molybdenum (space group #229), step along [1-11] on the (110) surface, unreconstructed monatomic step, vicinal (4 3 $\bar{1}$) surface, terrace width 8.9 Å, Mo atom with coordination number 12 (cutoff 3.25 Å)
functional: PBEsol
displacement Δz from the ideal bulk site along the outward normal of the vicinal surface: 0.04 Å
average relative bond-length change Δd/d$_{bulk}$: -0.5 %
centroid of the occupied d-projected DOS with respect to E$_F$: -2.54 eV

ruthenium (space group #194), step along [1-210] (that of faces tilted towards (10-10)) on the (10-11) surface, one-layer step derived from non-reconstructed vicinal (30$\bar{3}$2), 13.4 Å terraces capped by a narrowly spaced plane pair, energetically preferred edge termination at the PBEsol level, its lowest-coordination site being Ru with 8 nearest neighbors, results for the Ru atom having 10 neighbors inside a 3.15 Å radius
functional: PBEsol
displacement Δz from the ideal bulk site along the outward normal of the vicinal surface: 0.00 Å
average relative bond-length change Δd/d$_{bulk}$: -0.5 %
centroid of the occupied d-projected DOS with respect to E$_F$: -2.97 eV

tantalum (space group #229), step along [1-10] on the (110) surface, unreconstructed monatomic step, vicinal (3 3 $\bar{2}$) surface, terrace width 4.9 Å, Ta atom with coordination number 9 (cutoff 3.41 Å)
functional: PBEsol
displacement Δz from the ideal bulk site along the outward normal of the vicinal surface: -0.10 Å
average relative bond-length change Δd/d$_{bulk}$: -1.8 %
centroid of the occupied d-projected DOS with respect to E$_F$: -1.53 eV

gallium oxide (space group #12), (1 0 0) surface plane, β-gallia-type structure, axes b < c < a, β = 104°, 17.9 Å slab, relaxed in the 1×1 cell, cut between atomic planes 1.83 Å apart, with O outermost on both sides, for the O atom 2.17 Å below the outermost atom
functional: r2SCAN
z − z$_{bulk}$ (z along the outward surface normal): -0.07 Å
in-plane displacement from the bulk position: 0.03 Å
Bader charge: -1.31 e
minimum O-Ga distance: 1.832 Å

ruthenium aluminide (space group #221), step along [1-11] on the (110) surface, unreconstructed monatomic step, vicinal (4 3 $\bar{1}$) surface, terrace width 8.5 Å, Ru atom with coordination number 12 (cutoff 3.09 Å)
functional: PBEsol
displacement Δz from the ideal bulk site along the outward normal of the vicinal surface: 0.14 Å
average relative bond-length change Δd/d$_{bulk}$: 0.6 %
centroid of the occupied d-projected DOS with respect to E$_F$: -2.14 eV

niobium trialuminide (space group #139), (0 0 1) surface plane, D022 structure, 17.1 Å slab, relaxed in the 1×1 cell, cut between atomic planes 2.14 Å apart, with Al outermost on one side and Nb and Al on the other, on the side cut with Al outermost, for the Al atom 2.13 Å below the outermost atom
functional: r2SCAN
remark: may depend on the slab's thickness
z − z$_{bulk}$ (z along the outward surface normal): -0.02 Å
in-plane displacement from the bulk position: 0.00 Å
Bader charge: 0.31 e
minimum Al-Nb distance: 2.71 Å

tantalum nitride (space group #187), (11$\bar{2}$0) surface plane, WC-type structure, 16.1 Å slab, relaxed in the 1×1 cell, cut between atomic planes 1.47 Å apart, with Ta and N outermost on both sides, for the outermost Ta atom
functional: r2SCAN
remark: r2SCAN probably overstates the clean faces' magnetism
z − z$_{bulk}$ (z along the outward surface normal): -0.08 Å
in-plane displacement from the bulk position: 0.10 Å
Bader charge: 1.34 e
minimum Ta-N distance: 2.065 Å
atomic moment μ$_{at}$: 0.49 μ_B

cobalt disilicide, B step (close-packed, with a triangular microfacet) on the (111) surface, fluorite phase, 6-coordinate Co atom (bond cutoff 2.76 Å) on the unreconstructed (331) vicinal surface, stoichiometric steps one trilayer high, 7.6 Å wide terraces capped by a full Si–Co–Si trilayer, edge termination favoured by PBEsol at midpoint chemical potentials, with minimum coordination 6 at Co
functional: PBEsol
displacement Δz from the ideal bulk site along the outward normal of the vicinal surface: 0.00 Å
average relative bond-length change Δd/d$_{bulk}$: -0.2 %
centroid of the occupied d-projected DOS with respect to E$_F$: -1.95 eV

copper (space group #225), open step along [11-2] on the (111) surface, unreconstructed monatomic step, vicinal (243) surface, terrace width 7.6 Å, Cu atom with coordination number 10 (cutoff 3.03 Å)
functional: PBEsol
displacement Δz from the ideal bulk site along the outward normal of the vicinal surface: 0.04 Å
average relative bond-length change Δd/d$_{bulk}$: -0.2 %
centroid of the occupied d-projected DOS with respect to E$_F$: -2.69 eV

titanium nitride (space group #225), kink in the step along [010] on the (100) surface, unreconstructed, from the vicinal (21 -1 5) surface with kinks 10.5 Å apart and terraces 8.8 Å wide, the sort of kink that has 0.5 more N atoms than the crystal and its terraces would have, mean over the Ti atoms with 4 neighbours within 2.53 Å
functional: PBEsol
displacement Δz from the ideal bulk site along the outward normal of the vicinal surface: -0.14 Å
average relative bond-length change Δd/d$_{bulk}$: -5.4 %
centroid of the occupied d-projected DOS with respect to E$_F$: -3.44 eV

aluminum (space group #225), (2 1 0) surface plane, topmost Al site, optimized 1×1 slab, 16.1 Å thick, cut between layers with spacing d = 0.89 Å
functional: r2SCAN
z − z$_{bulk}$ (z along the outward surface normal): -0.10 Å
in-plane displacement from the bulk position: 0.02 Å
Bader charge: -0.09 e
nearest-neighbour Al-Al distance: 2.72 Å

sodium chloride (space group #225), (1 0 0) surface plane, Na atom 0.09 Å beneath the outermost atom of a relaxed 1×1 slab, Na–Cl-terminated on both sides, thickness 16.8 Å, interlayer spacing 2.80 Å at the cleavage plane
functional: r2SCAN
z − z$_{bulk}$ (z along the outward surface normal): -0.03 Å
in-plane displacement from the bulk position: 0.00 Å
Bader charge: 0.88 e
minimum Na-Cl distance: 2.762 Å

nickel disilicide, B step (close-packed, with a triangular microfacet) on the (111) surface, fluorite structure, unreconstructed, terrace ending in a whole Si-Ni-Si layer, one layer high, from the vicinal (331) surface with terraces 7.7 Å wide, second lowest-energy edge termination in PBEsol at midway chemical potentials, whose least coordinated atom is Ni with 4 neighbours, with 1 fewer Si atom per period than the crystal and its terraces would have, for the Si atom with 7 neighbours within 2.80 Å
functional: PBEsol
displacement Δz from the ideal bulk site along the outward normal of the vicinal surface: 0.05 Å
average relative bond-length change Δd/d$_{bulk}$: -0.4 %

MoSi2, step along [1-10] on the (110) surface, C11b structure, unreconstructed, one layer high, from the vicinal (1 1 -1) surface with terraces 7.8 Å wide, third lowest-energy edge termination in PBEsol at midway chemical potentials, whose least coordinated atom is Mo with 5 neighbours, with 1 fewer Si atom per period than the crystal and its terraces would have, mean over the Si atoms with 8 neighbours within 3.13 Å
functional: PBEsol
displacement Δz from the ideal bulk site along the outward normal of the vicinal surface: -0.04 Å
average relative bond-length change Δd/d$_{bulk}$: -0.4 %

iridium (space group #225), open step along [11-2] on the (111) surface, unreconstructed monatomic step, vicinal (354) surface, terrace width 10.8 Å, Ir atom with coordination number 10 (cutoff 3.25 Å)
functional: PBEsol
displacement Δz from the ideal bulk site along the outward normal of the vicinal surface: 0.04 Å
average relative bond-length change Δd/d$_{bulk}$: 0.0 %
centroid of the occupied d-projected DOS with respect to E$_F$: -3.31 eV

cobalt (space group #194), open step along [1-100] on the (0001) surface, unreconstructed monatomic steps, vicinal (1 1 $\bar{2}$ 10) surface, terrace width 6.1 Å, averaged over the two alternating steps and over Co atoms with coordination number 8 (cutoff 2.92 Å)
functional: PBEsol
displacement Δz from the ideal bulk site along the outward normal of the vicinal surface: -0.09 Å
average relative bond-length change Δd/d$_{bulk}$: -1.5 %
centroid of the occupied d-projected DOS with respect to E$_F$: -2.01 eV
atomic moment μ$_{at}$: 1.73 μ_B

NiAl (space group Pm-3m), step along [010] on the Al-ended (100) surface, unreconstructed, one layer high, from the vicinal (501) surface with terraces 14.3 Å wide, second lowest-energy edge termination in PBEsol at midway chemical potentials, whose least coordinated atom is Al with 6 neighbours, with 0.5 more Al atoms per period than the crystal and its terraces would have, for the Al atom with 12 neighbours within 2.98 Å
functional: PBEsol
displacement Δz from the ideal bulk site along the outward normal of the vicinal surface: -0.16 Å
average relative bond-length change Δd/d$_{bulk}$: -2.0 %

scandium trialuminide (space group #221), (1 1 1) surface plane, L12 structure, 16.5 Å slab, relaxed in the 1×1 cell, cut between atomic planes 2.36 Å apart, with Al and Sc outermost on both sides, for the outermost Al atom
functional: r2SCAN
z − z$_{bulk}$ (z along the outward surface normal): 0.12 Å
in-plane displacement from the bulk position: 0.03 Å
Bader charge: -0.35 e
nearest-neighbour Al-Al distance: 2.838 Å

tungsten disilicide, step along [1-10] on the (110) surface, C11b structure, unreconstructed, one layer high, from the vicinal (3 3 -2) surface with terraces 11.7 Å wide, third lowest-energy edge termination in PBEsol at midway chemical potentials, whose least coordinated atom is W with 5 neighbours, with 1 fewer Si atom per period than the crystal and its terraces would have, for the W atom with 5 neighbours within 3.13 Å
functional: PBEsol
displacement Δz from the ideal bulk site along the outward normal of the vicinal surface: -0.17 Å
average relative bond-length change Δd/d$_{bulk}$: -4.1 %
centroid of the occupied d-projected DOS with respect to E$_F$: -2.08 eV

rhodium (space group #225), B step (close-packed, with a triangular microfacet) on the (111) surface, unreconstructed monatomic step, vicinal (331) surface, terrace width 5.4 Å, Rh atom with coordination number 11 (cutoff 3.20 Å)
functional: PBEsol
displacement Δz from the ideal bulk site along the outward normal of the vicinal surface: 0.04 Å
average relative bond-length change Δd/d$_{bulk}$: -0.3 %
centroid of the occupied d-projected DOS with respect to E$_F$: -2.95 eV

lithium tantalate (space group #161), (11$\bar{2}$0) surface plane, LiNbO3-type structure, 15.4 Å slab, relaxed in the 1×1 cell, a cut that shares one atomic plane's atoms between the two sides, with Li and Ta outermost on both sides, for the Li atom 0.70 Å below the outermost atom
functional: r2SCAN
remark: may depend on the slab's thickness; the slab may have begun to change phase, so it may depend on the thickness
z − z$_{bulk}$ (z along the outward surface normal): 0.27 Å
in-plane displacement from the bulk position: 0.85 Å
Bader charge: 0.92 e
minimum Li-O distance: 2.033 Å

purple plague (space group #225), (1 1 0) surface plane, fluorite-type structure, 17.0 Å slab, relaxed in the 1×1 cell, cut between atomic planes 2.12 Å apart, with Au and Al outermost on both sides, for the outermost Al atom
functional: r2SCAN
z − z$_{bulk}$ (z along the outward surface normal): -0.01 Å
in-plane displacement from the bulk position: 0.01 Å
Bader charge: 1.33 e
minimum Al-Au distance: 2.596 Å

silver (space group #225), kink in the step along [011] on the (100) surface, no reconstruction, (29 $\bar{5}$ 3) vicinal surface with 10.4 Å wide terraces and a kink-kink distance of 11.5 Å, average for 10-fold coordinated Ag atoms (neighbors within 3.44 Å)
functional: PBEsol
displacement Δz from the ideal bulk site along the outward normal of the vicinal surface: 0.06 Å
average relative bond-length change Δd/d$_{bulk}$: 0.0 %
centroid of the occupied d-projected DOS with respect to E$_F$: -4.19 eV

tantalum carbide (space group #225), (1 0 0) surface plane, Ta atom 0.19 Å beneath the outermost atom of a relaxed 1×1 slab, Ta–C-terminated on both sides, thickness 15.6 Å, interlayer spacing 2.23 Å at the cleavage plane
functional: r2SCAN
z − z$_{bulk}$ (z along the outward surface normal): -0.15 Å
in-plane displacement from the bulk position: 0.00 Å
Bader charge: 1.94 e
minimum Ta-C distance: 2.05 Å